Calculated properties

With optB88-vdW, we obtain for TiNb$_2$ (space group Cmmm, no. 65) a density of electronic states g(E) within roughly 0.2 eV on either side of the Fermi level of 1.602 states/eV per atom.
With HSE06+D3(BJ), we obtain for Zr$_2$PbGeS$_6$Se$_2$ (space group Cm, no. 8) (biaxially strained by -0.5% in the (100) plane) a theoretical VBM–CBM gap of 1.0 eV.
Calculations on Sn$_5$SSe$_3$Te (space group R3m, no. 160) with DFT-PBEsol (remark: without LO-TO splitting) yield a maximum zone-center phonon frequency (no LO-TO splitting) of 199 1/cm.
With DFT (r2SCAN), we obtain for Zr2CoSi2 (space group Immm) (on the lattice of Zr2PdSi2) (remark: without LO-TO splitting) a maximum zone-center phonon frequency (no LO-TO splitting) of 349 1/cm.